{"formula": "thallium gallium chloride TlGaCl₄", "sg": "No. 62", "xc": "r2SCAN+rVV10", "electron density of states mass [m_e]": 1.9, "effective density of conduction states at 300 K [per cm³]": 6.6e+19, "distance to the next conduction band [eV]": 0.00, "hole mass [m_e]": 2.9, "hole density of states mass [m_e]": 5.3, "effective density of valence states at 300 K [per cm³]": 3e+20}
{"formula": "DyH2Br", "sg": "R-3m", "xc": "r2SCAN+rVV10", "electron density of states mass [m_e]": 2.6, "effective density of conduction states at 300 K [per cm³]": 1.1e+20, "distance to the next conduction band [eV]": 0.40, "hole mass [m_e]": 0.27, "hole density of states mass [m_e]": 0.65, "effective density of valence states at 300 K [per cm³]": 1.3e+19}
{"formula": "C₃MnN₃Rb", "sg": "No. 14", "xc": "r²SCAN", "electron density of states mass [m_e]": 1.9, "effective density of conduction states at 300 K [per cm³]": 6.7e+19, "distance to the next conduction band of its spin [eV]": 0.00, "distance to the conduction bottom of the other spin [eV]": 2.25, "hole mass [m_e]": 2.7, "hole density of states mass [m_e]": 1.6}
{"formula": "As₂BiFeO₈", "sg": "No. 119", "xc": "r2SCAN+U", "electron density of states mass [m_e]": 13, "effective density of conduction states at 300 K [per cm³]": 1.2e+21, "distance to the next conduction band of its spin [eV]": 0.00, "hole mass [m_e]": 0.68, "hole density of states mass [m_e]": 1.7, "effective density of valence states at 300 K [per cm³]": 5.4e+19}